DFT results

We ran r2SCAN+rVV10 on CsKO (P4/nmm) and found that its ΔEf is -1.19 eV/atom.